{"compound": "MgHf4InN2", "space_group": "P-6m2", "method": "r2SCAN", "E_f [eV/atom]": -1.04}
{"compound": "Mn2MoWPt2Ni2", "space_group": "Fmmm", "method": "PET-OMat-S (machine-learned potential)", "E_f [eV/atom]": -0.16}
{"compound": "La3Ni2Si3", "space_group": "Cmcm", "method": "r2SCAN", "E_f [eV/atom]": -0.75}
{"compound": "Ta2Nb2W5", "space_group": "Immm", "method": "HSE06", "E_f [eV/atom]": -0.06}
{"compound": "olivine magnesium orthogermanate", "method": "OFR2", "remark": "doubtful: it includes the strain energy of another functional's geometry", "E_f [eV/atom]": -2.39}
{"compound": "MgIn8", "space_group": "I4/mmm", "method": "r²SCAN+SOC", "E_f [eV/atom]": -0.02}
{"compound": "Te2SeSO8", "space_group": "Cm", "method": "r²SCAN+D3(BJ)", "remark": "doubtful: it includes the strain energy of another functional's geometry", "E_f [eV/atom]": -1.03}
{"compound": "Ta4RhCo", "space_group": "P4/mcc", "method": "PET-OMat-S (machine-learned potential)", "E_f [eV/atom]": -0.27}